Computed values

β-Si3N4(0001) with 6.0 NH2 and 6.0 NH per nm², etch step (*N)2(*NH)Si(SH) + HF(g) → (*N)2(*NH)SiF + H2S(g) (HF replacing SH), 1.50 nm² cell
functional: HSE06-D3(BJ)//r2SCAN+rVV10
remark: r2SCAN+rVV10 missed its lab check on barriers
energy barrier from the adsorbed reactants to the transition state: 1.96 eV
TS energy relative to isolated reactants: 1.52 eV
reverse barrier from the adsorbed products: 2.55 eV

hexagonal PtPb, structure optimized with r2SCAN
functional: HSE06 + Boltzmann transport with a constant mean free path
remark: not checked against measurements
relative resistivity change in a transverse magnetic field (orbital effect, averaged over three axes, B times mean free path of 100 T nm): 0.64 %
relative resistivity change in a transverse magnetic field (orbital effect, averaged over three axes, B times mean free path of 1000 T nm): 22 %
ordinary (orbital) longitudinal magnetoresistance averaged over three axes at a field–mean-free-path product of 100 T nm: 0.45 %
ordinary (orbital) longitudinal magnetoresistance averaged over three axes at a field–mean-free-path product of 1000 T nm: 14 %